Calculated properties

## Sc2Te3 in #2
PBEsol results
calculated electronic gap between occupied and empty levels: 0.000 eV